Computed values

Within r²SCAN, Sc₂MgPt₄In (P4/mmm) is found to have an absolute value of the nuclear quadrupole coupling constant of indium of 9.34 MHz and an In NQR frequency ν_NQR (highest line) of 1.56 MHz.